With r²SCAN, we obtain for a Ga atom (bonded to 4 O at 1.85 to 1.93 Å) in reduced-density amorphous InGaZnO₄ (ρ = 5.24 g cm⁻³) (defect-free, melt-quenched sample 2) (remark: such values missed their lab check; a learned potential made the glass) a gallium-71 quadrupolar coupling C_Q of -18.3 MHz and an electric field gradient asymmetry parameter of 0.55.

With HSE06 on r²SCAN geometries, we obtain for a Ga atom (bonded to 4 O at 1.82 to 1.91 Å) in amorphous Ga-Zn oxide (Ga:Zn = 1:5) (defect-free, quenched sample 1) (remark: such values missed their lab check; a learned potential made the glass) a gallium-71 quadrupolar coupling C_Q of 18.4 MHz.

With LAK on r²SCAN geometries, we obtain for a Ga atom (bonded to 5 O at 1.87 to 2.07 Å) in amorphous In-Ga oxide (In:Ga = 1:5) (defect-free, quenched sample 1) (remark: such values missed their lab check; a learned potential made the glass) a gallium-71 quadrupolar coupling C_Q of 12.3 MHz.

Calculations on a Ga atom (bonded to 4 O at 1.80 to 1.86 Å) in amorphous multicomponent oxide with In, Ga and Zn cations in a mole ratio of 3:1:2 (defect-free, melt-quenched sample 3) with HSE06 on r²SCAN geometries (remark: such values missed their lab check; a learned potential made the glass) yield a gallium-71 quadrupolar coupling C_Q of -11.2 MHz.

With HSE06 on r²SCAN geometries, we obtain for a Ga atom (bonded to 4 O at 1.85 to 1.87 Å) in amorphous multicomponent oxide with In, Ga and Zn cations in a mole ratio of 1:3:2 (defect-free, melt-quenched sample 1) (remark: such values missed their lab check; a learned potential made the glass) a gallium-71 quadrupolar coupling C_Q of 23.1 MHz.

Calculations on a Ga atom (bonded to 5 O; 3.77 Å from the defect) at interstitial H (charge -1; as H on metal; nearest metals In at 1.9 Å, In at 2.0 Å, In at 2.2 Å, Zn at 2.9 Å and Ga at 3.2 Å) in amorphous multicomponent oxide with In, Ga and Zn cations in a mole ratio of 2:2:1 with HSE06 on r²SCAN geometries (remark: such values missed their lab check; a learned potential made the glass; usually not the lowest form at this charge) yield a gallium-71 quadrupolar coupling C_Q of 14.3 MHz.

Calculations on a Ga atom (bonded to 5 O; to 6 O without the defect; 3.34 Å from the defect) at interstitial H (charge +1; as a hydroxyl; nearest metals Ga at 2.4 Å, Ga at 2.5 Å, Ga at 2.8 Å, Ga at 3.3 Å and Ga at 3.3 Å) in amorphous Ga2O3 with HSE06 on r²SCAN geometries (remark: such values missed their lab check; a learned potential made the glass; includes a lasting rearrangement of the glass) yield a gallium-71 quadrupolar coupling C_Q of 20.9 MHz.

With HSE06 on r²SCAN geometries, we obtain for a Ga atom (bonded to 4 O; 3.88 Å from the defect) at an O vacancy (charge 0; the missing O was bonded to 1 Ga and 3 Zn; nearest metals Zn at 1.5 Å, Ga at 1.7 Å, Zn at 2.0 Å, Zn at 3.1 Å and Zn at 3.2 Å) in amorphous gallium zinc oxide with an atomic Ga:Zn ratio of 1:2 (remark: such values missed their lab check; a learned potential made the glass) a gallium-71 quadrupolar coupling C_Q of 17.9 MHz.